DFT results

r2SCAN+rVV10 predicts that AgGaTeSe [I2_12_12_1, orthorhombic] has a highest phonon frequency ω_max of 248 cm^-1, a highest zone-center longitudinal optical phonon frequency of 248 cm^-1, an arithmetic mean of the phonon frequencies of 127 cm^-1, a Debye temp. (from avg. phonon frequency) of 243 K, a maximum phonon gap of 33 cm^-1 and a vibrational energy at 0 K of 23.6 meV/atom.

r2SCAN+U predicts that Li2FeBr4 [Cmmm, orthorhombic] has a highest phonon frequency ω_max of 316 cm^-1, a highest zone-center longitudinal optical phonon frequency of 316 cm^-1, an arithmetic mean of the phonon frequencies of 137 cm^-1, a Debye temp. (from avg. phonon frequency) of 263 K, a maximum phonon gap of 11 cm^-1 and a vibrational energy at 0 K of 25.5 meV/atom.